{"formula": "Sn2CGe", "sg": "P3m1", "xc": "GGA-PBEsol", "DOS within ~0.4 eV of EF [states/eV per atom]": 0.217, "arithmetic mean of the Voigt and Reuss shear moduli [GPa]": 33.59, "polycrystalline Young's modulus (Hill) [GPa]": 87.62, "elastic stiffness c11 [GPa]": 111.0, "elastic stiffness c12 [GPa]": 53.05, "elastic stiffness c13 [GPa]": 47.44}
{"formula": "Ga3AlRu4", "sg": "Im-3m, No. 229", "xc": "DFT-LDA", "DOS within ~0.4 eV of EF [states/eV per atom]": 0.783, "arithmetic mean of the Voigt and Reuss shear moduli [GPa]": 110.5, "polycrystalline Young's modulus (Hill) [GPa]": 288.2, "ω_max(Γ) of the simulation cell [cm-1]": 332.6, "alloy formation enthalpy from the Pm-3m parent compounds RuAl and RuGa [meV per atom]": -3.708, "polycrystalline Poisson's ratio ν (Hill average)": 0.304}
{"formula": "Nb6CN2", "sg": "P-31m, No. 162", "xc": "GGA-PBEsol", "DOS within ~0.4 eV of EF [states/eV per atom]": 0.372, "arithmetic mean of the Voigt and Reuss shear moduli [GPa]": 127.9, "polycrystalline Young's modulus (Hill) [GPa]": 331.5, "elastic stiffness c11 [GPa]": 436.0, "elastic stiffness c12 [GPa]": 181.8, "elastic stiffness c13 [GPa]": 188.8}
{"formula": "Pt2Hf2S2Te5Se", "sg": "Cm, No. 8", "xc": "GGA-PBEsol", "DOS within ~0.4 eV of EF [states/eV per atom]": 0.266, "arithmetic mean of the Voigt and Reuss shear moduli [GPa]": 25.21, "polycrystalline Young's modulus (Hill) [GPa]": 63.25, "polycrystalline Poisson's ratio ν (Hill average)": 0.254, "polycrystalline longitudinal elastic wave velocity vl [km s⁻¹]": 2.954, "shear sound speed (polycrystalline) [km s⁻¹]": 1.695}
{"formula": "Ga3Hf4Si5", "sg": "Cm, No. 8", "xc": "HSE06 hybrid DFT", "DOS within ~0.4 eV of EF [states/eV per atom]": 0.270}
{"formula": "SnCd2Se2Te", "sg": "C2/m, No. 12", "xc": "HSE06 hybrid DFT", "DOS within ~0.4 eV of EF [states/eV per atom]": 0.119}
{"formula": "W2Ca3N6", "sg": "I4/mmm, No. 139", "xc": "r2SCAN meta-GGA", "DOS within ~0.4 eV of EF [states/eV per atom]": 0.078}
{"formula": "AuNbTa2", "sg": "P4/mmm, No. 123", "xc": "GGA-PBEsol", "DOS within ~0.4 eV of EF [states/eV per atom]": 0.861}
{"formula": "Ga3ZrHf5N3", "sg": "Cm, No. 8", "xc": "GAM", "DOS within ~0.4 eV of EF [states/eV per atom]": 0.341, "alloy formation enthalpy from the R3m parent compounds Hf2GaN and Zr2GaN [meV per atom]": 0.326}
{"formula": "Mo2WVSi8", "sg": "Pmmm, No. 47", "xc": "r2SCAN+SOC", "DOS within ~0.4 eV of EF [states/eV per atom]": 0.242}
{"formula": "Sn3Cd5Se8", "sg": "R-3m, No. 166", "case": "under biaxial strain of -1.5% in the (0001) plane", "xc": "r2SCAN+SOC", "DOS within ~0.4 eV of EF [states/eV per atom]": 0.136}
{"formula": "Bi2HgCdAs2", "sg": "Pm, No. 6", "xc": "rMS-RPBEl", "DOS within ~0.4 eV of EF [states/eV per atom]": 0.363, "alloy formation enthalpy from the P3m1 parent compounds HgBiAs and CdBiAs [meV per atom]": 3.219}
{"formula": "Ir4Fe", "sg": "I4/m, No. 87", "xc": "HISS", "remark": "not the ground state", "DOS within ~0.4 eV of EF [states/eV per atom]": 0.440, "spin polarization around the Fermi energy [%]": -0.17, "maximum site-projected spin moment [Bohr magnetons]": 3.714}
{"formula": "Ni10PtFe", "sg": "C2/m, No. 12", "case": "-2.4% uniaxial deformation along [010]", "xc": "r2SCAN meta-GGA", "DOS within ~0.4 eV of EF [states/eV per atom]": 0.948, "spin polarization around the Fermi energy [%]": -69.92, "maximum site-projected spin moment [Bohr magnetons]": 3.244, "strain energy Es [meV per atom]": 3.284, "uniaxial stress (+ tensile, − compressive) [GPa]": -3.856}
{"formula": "Cu4Sr3BaSb4", "sg": "C2/m, No. 12", "xc": "MS-B86bl", "DOS within ~0.4 eV of EF [states/eV per atom]": 0.204}
{"formula": "IrO2", "sg": "P42/mnm", "xc": "WC", "DOS within ~0.4 eV of EF [states/eV per atom]": 0.471}
{"formula": "Rh9V2Hf", "sg": "P-3m1, No. 164", "case": "under biaxial strain of +1.6% in the (0001) plane", "xc": "GGA-PBEsol", "DOS within ~0.4 eV of EF [states/eV per atom]": 0.761, "strain energy Es [meV per atom]": 12.55, "mean in-plane stress (negative in compression) [GPa]": 8.728}
{"formula": "Cd3SSe2", "sg": "C2/m, No. 12", "xc": "GGA-PBEsol", "DOS within ~0.4 eV of EF [states/eV per atom]": 0.244}
{"formula": "Co4La2B2SiGe", "sg": "Amm2, No. 38", "xc": "WC", "DOS within ~0.4 eV of EF [states/eV per atom]": 0.606}
{"formula": "Sn4Ga2Pt2SrBa", "sg": "Amm2, No. 38", "xc": "rSCAN", "DOS within ~0.4 eV of EF [states/eV per atom]": 0.336}
{"formula": "BiCu4In4Sb3", "sg": "P-43m, No. 215", "xc": "HSE06 hybrid DFT", "remark": "doubtful", "DOS within ~0.4 eV of EF [states/eV per atom]": 0.423}
{"formula": "InPd2F8", "sg": "C2/m, No. 12", "case": "-0.5% uniaxial deformation along [010]", "xc": "optB88-vdW", "DOS within ~0.4 eV of EF [states/eV per atom]": 0.241}
{"formula": "PtSnHf2Se8", "sg": "P2/m, No. 10", "case": "under uniaxial strain of +2.4% in the [100] direction, other dimensions fixed", "xc": "HSE06+D3(BJ)", "DOS within ~0.4 eV of EF [states/eV per atom]": 0.109, "strain energy Es [meV per atom]": 4.130, "uniaxial stress (+ tensile, − compressive) [GPa]": 2.307}
{"formula": "cubic NiSrO3", "xc": "rev-vdW-DF2+SOC", "DOS within ~0.4 eV of EF [states/eV per atom]": 1.057, "maximum site-projected spin moment [Bohr magnetons]": 0.432, "magnitude of the largest atomic orbital magnetic moment [Bohr magnetons]": 0.081}